Calculated properties

[B3LYP-D4/C-PCM with no outer waters] [Ni(C10H13N2O8)]− in water, distorted octahedral, triplet, ligand bound by 2 amine N and 4 carboxyl O, protonated at carboxyl O; ligand, in any protonation state: ethylenediaminetetraacetate: d_min(Ni–O_carboxyl) = 2.043 angstrom, maximum bond length d(Ni–O) to the ligand's carboxyl oxygen = 2.199 angstrom, r_min(Ni–N_amine) = 2.088 angstrom, longest ligand Ni–N(amino) bond distance = 2.132 angstrom